DFT results

compound; symmetry; system; functional; result; measured
GaBPSb; Cm; point defect S(Sb) (site 3 of 3), 1/6 substitution; r²SCAN; D(E) averaged from about 0.4 eV below to about 0.4 eV above E_F 0.143 states/eV per atom; -
β-TeI; -; sheet, 2L; HISS; calculated VBM–CBM gap 1.86 eV; bulk TeI (β, C2/m): band gap 0.78 eV (single crystal, thermal gap from conductivity, electrical conductivity vs temperature)